Within PBEsol, K$_2$NaTaO$_8$ (I-42m, tetragonal) is found to have an effective mass of electrons of 1.40 m_0.
LaAu$_4$In (F-43m, cubic) (constrained to the LaCu$_4$In lattice) was studied in HSE06, where its computed bandgap equals 0.00 eV.
Within HSE06, PbSi3Ge4 (R3m) (-0.75% biaxial strain in the (0001) plane) is found to have a computed bandgap of 0.00 eV.
CsKAgSb (P21/m) was studied in PBEsol, where its computed minimum direct energy gap equals 1.088 eV.
NbCu$_3$ (P4/mmm, tetragonal) was studied in BEEF-vdW, where its softest optical mode frequency at q = 0 (negative if unstable) equals 120.5 cm⁻¹.
Within PBEsol, MgCd$_2$STe$_2$ (P3m1, trigonal) is found to have a ΔE$_f$ of -0.63 eV per atom.
RbKS (F-43m, cubic) was studied in TASK (remark: doubtful), where its harmonic mean of the directional hole effective masses equals 3.864 m_0.
Within LDA (VWN), GdAgGa$_2$Al (I-4m2, tetragonal) is found to have a magnetization M of 1.40 Bohr magnetons per atom.
HfSnO$_4$ (Cmmm, orthorhombic) (under an applied pressure of 6 GPa) was studied in PBEsol, where its computed minimum direct energy gap equals 2.502 eV.
Within HSE06, Ag$_2$Se (Cmcm, orthorhombic) (constrained to the Ag$_2$S lattice) (remark: doubtful: it relaxed to a cell whose proportions differ from the given one's by over 8%) is found to have a computed minimum direct energy gap of 1.601 eV. When unstrained Ag2Se (P212121) is measured, the band gap is 0.08 eV (293 K).
YSc$_3$Cu$_4$Si$_4$ (C2/m, monoclinic) was studied in BEEF-vdW, where its average volume per atom equals 16.7 Å3/atom.
ordered SrSe$_{0.5}$S$_{0.5}$ (P4/mmm, tetragonal) was studied in WC, where its enthalpy of mixing ΔH$_{mix}$ from the Fm-3m end members SrS and SrSe equals 14.76 meV per atom.
Within r2SCAN, BaB2PbO6 (R-3) is found to have a ΔE$_f$ of -2.33 eV per atom.
rhombohedral SrCdO2 (R-3m) was studied in vdW-DF-cx, where its effective mass of electrons equals 0.26 m_0.
Ba4O3 (P-43m) (+1.2% biaxial strain in the (111) plane) was studied in HSE06, where its computed minimum direct energy gap equals 0.698 eV, its energy difference ΔE with respect to the unstrained lattice equals 1.581 meV per atom and its average in-plane normal stress (+ tensile, − compressive) equals 0.659 GPa.
Within MGGAC, RbFeF6 (R-3m) is found to have a harmonic mean of the directional hole effective masses of 5.111 m_0 and a maximum local spin moment of 2.493 μ_B.
Within evGW0@r2SCAN, GeZr$_2$TiO$_8$ (Cmm2, orthorhombic) is found to have a computed bandgap of 4.26 eV.
Within r2SCAN, Mg$_2$CdZnSe$_4$ (Cm, monoclinic) (under biaxial strain of +1.6% in the (001) plane, other dimensions fixed) is found to have a static ε$_r$ of 8.5.
Ba$_3$MoO$_6$ (C2/m, monoclinic) (biaxial ε$_∥$ = +1.5%, (001) plane) was studied in r2SCAN, where its computed bandgap equals 2.38 eV.
Within PBEsol, HgTa$_2$O$_6$ (Imm2, orthorhombic) (remark: without LO-TO splitting) is found to have a highest Γ-point phonon frequency of 919 cm⁻¹.
Within LAK, MgPd5Se (P4/mmm) is found to have a ΔE$_f$ of -0.40 eV per atom.
Within r2SCAN, CsGeSe$_3$ (P-1, triclinic) (constrained to the CsSnSe$_3$ lattice) (remark: without LO-TO splitting) is found to have a highest Γ-point phonon frequency of 313 cm⁻¹.
Within PBEsol, ScInTe3 (P21/m) is found to have a softest optical mode frequency at q = 0 (negative if unstable) of 23.58 cm⁻¹.
Within SCAN+rVV10, TaMoCoPt (Pmmm, orthorhombic) is found to have a ΔE$_f$ of -0.39 eV per atom.
Mg$_2$BN$_2$Br (C2/c, monoclinic) (under an applied pressure of 8 GPa) was studied in r2SCAN, where its computed bandgap equals 4.25 eV.
Within HSE06, ScAg$_5$Si (P4/mmm, tetragonal) (constrained to the ScPt$_5$Si lattice) is found to have a N(E) within ~0.2 eV of E$_F$ of 0.391 states/eV per atom.
Ca$_4$AuGa (P4/mmm, tetragonal) was studied in WC, where its N(E) within ~0.2 eV of E$_F$ equals 0.688 states/eV per atom.
Within PET-MAD-S 1.6 (machine-learned potential), Ga$_2$Al$_2$PN$_3$ (R3m, rhombohedral) is found to have a softest optical mode frequency at q = 0 (negative if unstable) of 87.67 cm⁻¹.
Ca3Cu2 (P-3m1) was studied in r2SCAN, where its crystal density equals 3.080 g/cm³, its mean nearest-neighbour distance equals 2.987 Å, its unit-cell edge length a equals 5.017 Å, its lattice parameter c equals 6.118 Å and its Cu-site bond length averaged over the 11 nearest neighbours equals 3.171 Å.
La2Zn2AsSbO2 (P4mm) was studied in HSE06, where its computed minimum direct energy gap equals 0.858 eV.
CaCdC$_2$N$_4$ (R-3m, rhombohedral) (superlattice with a 1 + 1 repeat) was studied in DSH, where its computed bandgap equals 5.22 eV.
Within PBEsol, BaSr2S3 (P-3m1) is found to have a ΔE$_f$ of -2.18 eV per atom.